Computed values

Task: estimate the r2SCAN result for Na3H(OH)2 (space group C2, #5).
Answer: V/N 10.8 Å³ per atom

Task: estimate the r2SCAN result for LiYSe (space group R-3m).
Answer: ΔE_f -1.33 eV per atom

Task: estimate the PBEsol result for Mo2Al3B10 (space group P6/mmm, #191).
Answer: ΔE_f -0.18 eV per atom

Q: What does r2SCAN give for Pt3B2 (space group R-3c, #167) (no spin)?
A: The ρ_calc is 16.41 g/cm3, the energy of cohesion is 6.13 eV per atom and the DOS at E_F is 0.129 per eV per atom.

Task: estimate the HSE06 result for rubidium niobate (RbNbO3) (space group Pbcm, #57).
Answer: calculated minimum direct energy gap 5.40 eV

Task: estimate the r2SCAN result for YP2O6F (space group I-42d).
Answer: magnetic moment 0.00 μB per atom

Task: estimate the r2SCAN result for Cs2Nb3TcO12 (space group P21).
Answer: ρ_calc 4.83 g/cm3, energy above the lowest-energy combination of other phases 36 meV/atom and energy of cohesion 5.88 eV per atom

Task: estimate the a calculation of effective masses (r²SCAN on HSE06's structure, without spin-orbit coupling) result for ZnIn2GeO6 (space group R3, #146).
Answer: hole effective mass in the lightest direction 2.73 mₑ, largest principal effective mass of holes 5.14 mₑ, VB1–VB2 splitting at the VBM 0.15 eV, minimum interband spacing to the next-higher band over near-edge electron states 3.86 eV and smallest separation ΔE_min to the next band for near-edge hole states 0.00 eV